Simulation summary

rev-vdW-DF2//r2SCAN+rVV10 run on methylated amorphous SiO2 (a model of SiOCH), with 2.8 Si-CH3 and 1.4 OH per nm², reaction [C2H3O2]* + Ru(dmbd)(CO)3 → [C2H3O2]Ru(dmbd)(CO)2* + CO (Ru(dmbd)(CO)3 = tricarbonyl(2,3-dimethylbutadiene)ruthenium) at a full inhibitor layer of acetic acid (bound by AcOH + OH* → C2H3O2* + H2O; 0.7 per nm²), 1.45 nm² cell (remark: not checked against measurements; one patch of a glass that a learned potential made; the slab may have a lower form) finished: reaction energy to the adsorbed products, relative to the separated reactants = 1.19 eV, energy of the separated products relative to the separated reactants = 1.11 eV
DFT-r2SCAN run on a-InGaZnO4, O atom (bonded to 2 Ga and 1 Zn; 3.57 Å from the defect) at interstitial H (charge -1; as a hydroxyl; nearest metals Ga at 2.4 Å, Ga at 2.6 Å, Zn at 2.9 Å, In at 2.9 Å and Zn at 3.0 Å) (remark: such values missed their lab check; a learned potential made the glass; it may ionize in a larger cell; metals trap two of the electrons, and in HSE06 such forms are almost never as stable as charge +1; includes a lasting rearrangement of the glass) finished: ¹⁷O quadrupole coupling C_Q (eQV_zz/h) = 5.62 MHz, ηQ = 0.55